clean (001) surface of C54-TiSi2, reaction MoCl5 → MoCl4* + Cl* at a full inhibitor layer of ethanol (bound by EtOH → C2H5O* + H*; 5.1 per nm²), 10 Pa gas pressure, 1.57 nm² cell by transition-state theory on rev-vdW-DF2//r²SCAN+rVV10 (remark: not checked against measurements; from a constrained structure, not a true saddle; the inhibitors move aside, over an unknown barrier; the slab has a lower form; the top may be a constrained point on the way into the layer; with estimated vibrations) => log10 of the backward rate constant (s⁻¹) at 400 °C 4.5
clean (110) surface of tungsten, reaction HfCp(NMe2)3 → C11H22HfN3* + H* (by C-H scission; HfCp(NMe2)3 = (cyclopentadienyl)tris(dimethylamido)hafnium) at a full inhibitor layer of aniline (bound by aniline → C6H6N* + ½ H2; 2.7 per nm²), less one molecule per cell,, 10 Pa gas pressure, 1.48 nm² cell by transition-state theory on rev-vdW-DF2//r²SCAN+rVV10 (remark: not checked against measurements; an unconfirmed saddle; with estimated vibrations) => log10 of the backward rate constant (s⁻¹) at 250 °C 2.4, log10 of the reaction probability at 250 °C -3.2
a-HfO2 with a surface OH coverage of 6.7 per nm², reaction O-H* + Y(MeCp)3 → O-Y(MeCp)2* + MeCpH (Y(MeCp)3 = tris(methylcyclopentadienyl)yttrium), 10 Pa gas pressure, 1.19 nm² cell by transition-state theory on rev-vdW-DF2//r²SCAN+rVV10 (remark: this method missed its lab check on sticking probabilities; a lower path may exist; one patch of a glass that a learned potential made) => log10 of the backward rate constant (s⁻¹) at 250 °C 10.2, log10 of the reaction probability at 250 °C 0.0
clean (111) surface of platinum, reaction Hf(NMe2)4 → C8H23HfN4* + H* (by C-H scission; Hf(NMe2)4 = tetrakis(dimethylamido)hafnium) at a full inhibitor layer of acetic acid (bound by AcOH → C2H3O2* + ½ H2; 7.2 per nm²), less one molecule per cell,, 10 Pa gas pressure, 1.67 nm² cell by transition-state theory on rev-vdW-DF2//r²SCAN+rVV10 (remark: not checked against measurements; a product has no bond to the surface, and might desorb; from a constrained structure, not a true saddle; with estimated vibrations) => log10 of the backward rate constant (s⁻¹) at 250 °C 10.5
clean (0001) surface of ruthenium, reaction C3H7O* + H2O → iPrOH + OH* at a full inhibitor layer of isopropanol (bound by iPrOH → C3H7O* + ½ H2; 3.8 per nm²), 10 Pa gas pressure, 1.57 nm² cell by transition-state theory on rev-vdW-DF2//r²SCAN+rVV10 (remark: r2SCAN+rVV10 missed its lab check on layers' densities and losses; a lower path may exist; a structure isn't fully relaxed) => log10 of the backward rate constant (s⁻¹) at 250 °C 10.4, log10 of the reaction probability at 250 °C -5.5
clean (100) surface of copper, reaction Ru(EtCp)2 → C14H17Ru* + H* (by C-H scission; Ru(EtCp)2 = bis(ethylcyclopentadienyl)ruthenium) at a full inhibitor layer of (dimethylamino)trimethylsilane (bound by SiMe3(NMe2) → SiC5H14N* + ½ H2; 2.0 per nm²), less one molecule per cell,, 10 Pa gas pressure, 1.01 nm² cell by transition-state theory on rev-vdW-DF2//r²SCAN+rVV10 (remark: not checked against measurements; with estimated vibrations) => log10 of the backward rate constant (s⁻¹) at 250 °C 6.7, log10 of the reaction probability at 250 °C -7.2
bare TaN(100) (cubic, distorted), reaction [C2H3O2]* + MoO2Cl2 → Cl* + [C2H3O2]MoO2Cl* at a full inhibitor layer of acetic acid (bound by AcOH → C2H3O2* + ½ H2; 5.2 per nm²), 10 Pa gas pressure, 1.54 nm² cell by transition-state theory on optB88-vdW//r²SCAN+rVV10 (remark: not checked against measurements; an unconfirmed saddle; in the adsorbed product the ligand only bridges to the surface; its electronic state is in doubt; the ideal slab's distortion is peculiar to this cell; with estimated vibrations) => log10 of the backward rate constant (s⁻¹) at 400 °C 7.7
clean (110) surface of molybdenum, reaction MoO2Cl2 → MoOCl2* + O* at a full inhibitor layer of (dimethylamino)dimethyl(octyl)silane (bound by SiMe2(nOct)(NMe2) → SiC12H28N* + ½ H2; 2.6 per nm²), 10 Pa gas pressure, 1.54 nm² cell by transition-state theory on r²SCAN+rVV10 (remark: not checked against measurements; from a constrained structure, not a true saddle; other bonds change too; the top may be a constrained point on the way into the layer; with estimated vibrations) => log10 of the backward rate constant (s⁻¹) at 400 °C -12.5